Q: What does r2SCAN+rVV10 give for K4La3NpSe8 (space group R-3m)?
A: The effective density of valence states at 300 K is 1.4e+20 per cm³, the distance to the next valence band of its spin is 0.00 eV and the distance to the valence top of the other spin is 1.26 eV.

Task: estimate the r2SCAN+rVV10 result for BaN2Br2 (space group P-3m1).
Answer: calculated least direct gap 4.44 eV

Q: What does r2SCAN give for GdPt (space group Pnma, #62)?
A: The permittivity at 633 nm (ε1) is 5.0 and the permittivity at 633 nm (ε2) is 14.

Q: What does HSE06 give for CaSnSiS4 (space group P21/m, #11)?
A: The calculated band gap is 2.57 eV.

Q: What does r2SCAN+U give for BaTm2NiO5 (space group Pnma)?
A: The formation energy is -3.22 eV per atom.

Q: What does r2SCAN+rVV10 give for K3Po2S (space group P-62m, #189)?
A: The wavelength (dip in reflectance) is 400 nm and the reflectance (dip in reflectance) is 10 %.

Task: estimate the r2SCAN+rVV10 result for Bi3AmS6 (space group P21/m).
Answer: volume 25.3 Å³ per atom

Q: What does r2SCAN give for MgWIr2 (space group P4/mmm, #123)?
A: The resistivity times mean free path along worst axis is 8.83 ×10⁻¹⁶ Ω m².

Task: estimate the r2SCAN result for Ag4AuO4 (space group I4/m).
Answer: shear modulus 15.3 GPa, Young's modulus 43.6 GPa, Poisson ratio 0.42, density 9.36 g/cm³, hydrostatic bulk modulus 85.2 GPa and universal anisotropy index 3.2

Q: What does r2SCAN give for SrIrSn (space group C2/m, #12)?
A: The calculated band gap with spin-orbit coupling is 0.00 eV.

Q: What does r2SCAN give for Sr2InVO6 (space group Fm-3m)?
A: The gap slope with pressure is 15.3 meV/GPa, the calculated gap slope with log volume is -2.56 eV, the calculated least direct gap slope with log volume is -2.70 eV and the hydrostatic bulk modulus is 168 GPa.

Task: estimate the r2SCAN result for PrErS3 (space group P21/m, #11) (remark: 4f levels left out).
Answer: energy above hull 0.0 meV/atom and density 5.80 g/cm³

Q: What does r2SCAN give for SrAg9Bi2 (space group R-3m, #166)?
A: The nearest neighbours (Ag–Ag) is 2.81 Å, the nearest neighbours (Ag–Bi) is 3.29 Å and the nearest neighbours (Sr–Ag) is 3.30 Å.

Q: What does r2SCAN+rVV10 give for RbLiPa2Te5 (space group I4/mcm, #140)?
A: The nearest neighbours (Li–Te) is 2.68 Å, the nearest neighbours (Pa–Te) is 3.10 Å and the nearest neighbours (Rb–Te) is 3.78 Å.

Task: estimate the r2SCAN with spin–orbit coupling result for FeIr3 (space group I4/mmm, #139).
Answer: magnetic anisotropy constant -13.2 MJ/m³, magnetic anisotropy energy -4.5 meV per magnetic atom and spin magnetisation 0.74 T

Q: What does r2SCAN give for BaPdIn2Ge (space group I4mm, #107)?
A: The nearest neighbours (Pd–Ge) is 2.54 Å, the nearest neighbours (Pd–In) is 2.73 Å and the nearest neighbours (Ba–Ge) is 3.44 Å.